{"formula": "H-covered Si(001)-2×1", "case": "reaction H* + H* → H2(g) (recombinative desorption; both atoms leave one Si atom) with both atoms from the first of two neighbouring top atoms that aren't dimerised (SiH-H and GeH-H), surface supercell of 2.36 nm²", "xc": "transition-state theory on ωB97M-V//r2SCAN+rVV10 with a CCSD(T) cluster correction", "remark": "r2SCAN+rVV10 missed its lab check on barriers", "log10 of the rate constant of crossing the barrier in s⁻¹ (400 °C)": -1.8, "log10 of the rate constant of crossing the barrier in s⁻¹ (600 °C)": 1.8, "log10 of the rate constant of crossing the barrier in s⁻¹ (800 °C)": 4.0, "log10 of the rate constant of crossing the barrier in s⁻¹ (1000 °C)": 5.5}
{"formula": "amorphous SiO2 surface with 4.1 OH groups per square nanometer", "case": "reaction O-H* + SiMe(OMe)3 → O-SiMe(OMe)2* + MeOH (first ligand exchange), simulation cell of area 1.45 nm²", "xc": "transition-state theory on r2SCAN+rVV10", "remark": "this method missed its lab check on barriers; one patch of a glass that a learned potential made", "log10 of the rate constant of crossing the barrier in s⁻¹ (from the adsorbed state, 100 °C)": -4.3, "log10 of the rate constant of crossing the barrier in s⁻¹ (from the adsorbed state, 200 °C)": -0.8, "log10 of the rate constant of crossing the barrier in s⁻¹ (from the adsorbed state, 300 °C)": 1.4, "log10 of the rate constant of crossing the barrier in s⁻¹ (from the adsorbed state, 400 °C)": 3.0}